Computed values

crystal	space group	functional	remark	result
LuScIn4S8	C2/m	PET-OMAD-S (machine-learned potential)	without LO-TO splitting	ω_max(Γ) 287 cm-1
Ta₂MoPt	No. 225	SevenNet-l3i5 (machine-learned potential)	-	V/N 17 Å³/atom